Calculations on a Ga atom (neighbours O at 1.86, 1.92, 1.93 and 2.20 Å; H at 1.59 Å; nearest metal Zn at 2.94 Å; 1.59 Å from the defect) at interstitial H (charge -1; as H on metal; nearest metals Ga at 1.6 Å, Zn at 2.3 Å, Zn at 2.5 Å, In at 3.1 Å and Ga at 3.1 Å) in amorphous InGaZnO4 generated with a cooling rate of 270 K/ps with HSE06 ΔSCF on r²SCAN geometries (remark: not checked against measurements; a learned potential made the glass; usually not the lowest form at this charge; without the cell's charged background, about 0.2 eV higher per unit of positive charge) yield a Ga 2p core-level binding energy shift relative to the Ga average in the defect-free film of -0.34 eV. Calculations on a Ga atom (neighbours O at 1.92, 1.94, 1.98 and 2.02 Å; H at 1.58 Å; nearest metal Ga at 3.00 Å; 1.58 Å from the defect) at interstitial H (charge -1; as H on metal; nearest metals Ga at 1.6 Å, Ga at 2.5 Å, Ga at 2.6 Å, Ga at 2.8 Å and Ga at 3.7 Å) in Ga2O3 (amorphous) with r²SCAN ΔSCF (remark: not checked against measurements; a learned potential made the glass; usually not the lowest form at this charge; includes a lasting rearrangement of the glass; without the cell's charged background, about 0.2 eV higher per unit of positive charge) yield a Ga 2p core-level binding energy shift relative to the Ga average in the defect-free film of -0.47 eV. Calculations on a metal with a share of the trapped electrons at an O vacancy (charge 0) in amorphous In-Ga oxide (In:Ga = 1:1) with r²SCAN ΔSCF (remark: not checked against measurements; a learned potential made the glass; some sites may ionize in a larger cell; some sites aren't minima in HSE06; some sites include a lasting rearrangement of the glass) yield a Ga 2p binding energy minus its mean value in the defect-free film (averaged over 14 Ga sites) of -0.43 eV, a lowest Ga 2p binding energy shift among 14 Ga sites with respect to the Ga average in the defect-free film of -1.03 eV, a shift in Ga 2p core-electron binding energy (ΔCEBE) from the Ga average of the film without defects, maximum of 14 gallium sites of -0.13 eV, a dispersion (1 s.d.) of gallium 2p core-level shifts among the 14 such sites occupied by gallium of 0.25 eV, a ΔEB(Ga 2p) relative to the Ga average in the defect-free film (mean of the 11 sites coordinated to 3 O) of -0.41 eV and a ΔEB(Ga 2p) relative to the Ga average in the defect-free film (mean of the 3 sites coordinated to 4 O) of -0.53 eV. With HSE06 ΔSCF on r²SCAN geometries, we obtain for an As–B defect pair (As_N–B_Ga) in wurtzite GaN in P6_3mc (charge 0, atom: Ga with 3 N at 1.93 to 1.94 Å and 1 As at 2.28 Å, 2.3 Å from the defect) (remark: such values missed their lab check, which had only other elements) a ΔEB(Ga 2p) relative to the perfect crystal of -0.21 eV. With LAK ΔSCF on r²SCAN geometries, we obtain for a Ga atom (with a share of the trapped electrons; neighbours O at 1.84, 1.96 and 2.03 Å; nearest metal Zn at 2.53 Å; 1.61 Å from the defect) at an O vacancy (charge 0; the missing O was bonded to 1 In, 1 Ga and 1 Zn; nearest metals Zn at 1.5 Å, Ga at 1.6 Å, In at 2.5 Å, Ga at 3.1 Å and Ga at 3.1 Å) in amorphous In-Ga-Zn-O (In:Ga:Zn = 1:3:2) (remark: not checked against measurements; a learned potential made the glass) a Ga 2p core-level binding energy shift relative to the Ga average in the defect-free film of -0.44 eV. Calculations on a Ga atom (neighbours O at 1.79, 1.84, 1.87 and 1.87 Å; nearest metal Ga at 3.08 Å; 2.82 Å from the defect) at interstitial H (charge +1; as a hydroxyl; nearest metals Ga at 2.4 Å, In at 2.6 Å, Zn at 2.6 Å, Ga at 2.8 Å and In at 3.1 Å) in amorphous In-Ga-Zn-O (In:Ga:Zn = 3:2:1) with HSE06 ΔSCF on r²SCAN geometries (remark: not checked against measurements; a learned potential made the glass; without the cell's charged background, about 0.2 eV higher per unit of positive charge) yield a Ga 2p core-level binding energy shift relative to the Ga average in the defect-free film of -0.40 eV.